First-principles data

ωB97X-D3(BJ) run on gaseous RuF3(NH2), name: amidotrifluororuthenium (remark: a ground state's spin is unsure) finished: shortest Ru-F distance (center to ligand) = 1.850 Å, longest Ru-F distance (center to ligand) = 1.878 Å, Ru-N distance = 1.915 Å, smallest F-Ru-F angle = 92 degrees, largest F-Ru-F angle = 175 degrees, smallest F-Ru-N angle = 88 degrees
ωB97X-D3(BJ) run on gaseous RuF3(OH)⁺, doublet, cation of: trifluoro(hydroxo)ruthenium finished: shortest Ru-F distance (center to ligand) = 1.751 Å, longest Ru-F distance (center to ligand) = 1.799 Å, Ru-O distance = 1.762 Å, smallest F-Ru-F angle = 100 degrees, largest F-Ru-F angle = 132 degrees, smallest F-Ru-O angle = 93 degrees
PBE0-D3(BJ) run on gaseous RuF5 finished: shortest Ru-F distance (centre to ligand) = 1.783 Å, longest Ru-F distance (centre to ligand) = 1.827 Å, intrinsic atomic orbital charge on the central Ru = 2.14 e, Bader charge on the central Ru = 2.51 e